Simulation summary

Gd4N2S3 [C2/m]
functional: r2SCAN meta-GGA
separation of the two highest valence bands in the VBM spin channel: 0.64 eV

Sr2PtIn2 [C2/m]
functional: r2SCAN meta-GGA
real part of the dielectric function at 633 nm: -2.6
dielectric loss factor ε″ at 633 nm wavelength: 14